Simulation summary

bare Pd(111), Ge atom (in GeH; bonded to H, and to 3 Pd of the surface) of reacted GeH4 (split into GeH (on Pd) and 3 × H (on Pd)), coverage 0.95 per nm² by PBEsol ΔSCF on r²SCAN+rVV10 geometries (remark: not checked against measurements; a 3p hole stands in for the 3d one; other products may be lower) -> core-level Ge 3d5/2 binding-energy shift (relative to Ge bonded to 4 H in gaseous GeH4, after adding the adsorbate-free surface's work function) -2.17 eV